Simulation summary

The neutral Y_{Nb} defect (site 1 of 2) in Nb2YLaO8 in C2 (24-atom cell) was studied in PBEsol, where its total spin magnetic moment of the cell equals 2 Bohr magnetons and its maximum site-projected spin moment equals 0.317 Bohr magnetons.

Within PBEsol, the S_{Cl} defect in PtK2Cl4 in P4/mmm (1 in 16) is found to have a total spin magnetic moment of the cell of 1 Bohr magnetons and a maximum site-projected spin moment of 0.304 Bohr magnetons.

A neutral As vacancy (next to 2 Ti and 4 W) in TiWAs2 in Imm2 (under +1% of biaxial strain in the (010) plane ({100} on the underlying tetragonal axes), 36-atom cell) was studied in PBE (remark: doubtful), where its total spin magnetic moment of the cell equals 0.216 Bohr magnetons and its maximum site-projected spin moment equals 0.024 Bohr magnetons.

A vanadium-for-titanium substitution in Ti2HfBa3O9 in Pmm2 (1 in 4) was studied in PBE, where its total spin magnetic moment of the cell equals 1.002 Bohr magnetons.

The Al_{Pt} defect in a sheet of PtS2 (25% Al) was studied in PBEsol (remark: doubtful: the moment doesn't fit the electron count, so bands are partly filled on this k-mesh), where its total spin magnetic moment of the cell equals 0.503 Bohr magnetons and its maximum site-projected spin moment equals 0.043 Bohr magnetons.

The N_{O} defect (site 4 of 6) in Zn2CdMg3O6 in P3m1 (1 in 18) was studied in revPBE (remark: doubtful), where its total spin magnetic moment of the cell equals 0.332 Bohr magnetons and its maximum site-projected spin moment equals 0.159 Bohr magnetons.

Within AM05, the B_{Sn} defect in zinc-blende SnC (25% B) (remark: doubtful) is found to have a total spin magnetic moment of the cell of 0.116 Bohr magnetons and a maximum site-projected spin moment of 0.016 Bohr magnetons.

The Ge_{P} defect in Al2NP in R3m (25% Ge) was studied in LDA (remark: doubtful), where its total spin magnetic moment of the cell equals 0.000 Bohr magnetons and its maximum site-projected spin moment equals 0.000 Bohr magnetons.

A neutral N vacancy (site 3 of 4) in GeSi2N4 in P21/m (28-atom cell) was studied in PBEsol (remark: doubtful), where its total spin magnetic moment of the cell equals 0.499 Bohr magnetons and its maximum site-projected spin moment equals 0.090 Bohr magnetons.

Within PBE, a neutral N interstitial in GeSi5N8 in I-4 (28-atom cell) is found to have a total spin magnetic moment of the cell of 1 Bohr magnetons and a maximum site-projected spin moment of 0.188 Bohr magnetons.

The S_{Br} defect in Mg4AsBr3Cl2 in P31m (1 in 9) was studied in LAK, where its total spin magnetic moment of the cell equals 1 Bohr magnetons and its maximum site-projected spin moment equals 0.326 Bohr magnetons.

Within PW91, the neutral Vac_{F} defect (site 2 of 5) in CaSr3HF7 in Amm2 (24-atom cell) is found to have a total spin magnetic moment of the cell of 1 Bohr magnetons and a maximum site-projected spin moment of 0.032 Bohr magnetons.